DFT results

* ZnSiP₂ (zinc silicon phosphide) [Cm]: r²SCAN volume 19.0 Å³/atom
* Ba₂Mn₂Ni₂SbAs₃ [C2]: GGA-PBEsol density of states within about 0.4 eV of the Fermi level 0.698 states/eV per atom, spin polarisation near the Fermi level 22.17 %, highest zone-centre vibration of the computed cell 268.5 cm⁻¹, largest spin moment on one atom 2.956 μB
* Sr₄CdS₅ [I4/mmm]: GGA-PBEsol hole mass (harmonic mean over directions) 0.623 m_e, shear modulus (Hill average) 32.96 GPa, Young's modulus (Hill average) 82.55 GPa, elastic constant C11 96.53 GPa, elastic constant C12 44.41 GPa
* Ta2CrRh9 [P-3m1]: PET-OMat-S (machine-learned potential) formation energy -0.43 eV/atom
* In₂Ga₂N₃As [P3m1]: GGA-PBEsol density of states within about 0.2 eV of the Fermi level 0.096 states/eV per atom, shear modulus (Hill average) 46.08 GPa, Young's modulus (Hill average) 122.0 GPa, elastic constant C11 180.7 GPa, elastic constant C12 81.67 GPa, elastic constant C13 74.59 GPa
* TiNb₂MoN₄ [Pmm2]: GGA-PBEsol density of states within about 0.2 eV of the Fermi level 0.222 states/eV per atom, shear modulus (Hill average) 207.7 GPa, Young's modulus (Hill average) 517.3 GPa, Poisson's ratio (Hill average) 0.245, longitudinal speed of sound in a polycrystal 8.754 km/s, transverse speed of sound in a polycrystal 5.085 km/s
* NaLiHfF₆ [P312]: GGA-PBEsol formation energy -3.40 eV/atom
* Li₂BaSiO₄ (lithium barium orthosilicate) [I-42m]: r²SCAN density 4.090 g/cm³, mean distance to the nearest neighbour 1.881 Å, lattice constant a 5.300 Å, lattice constant c 7.034 Å, mean distance from the Si site to its 4 nearest neighbours 1.647 Å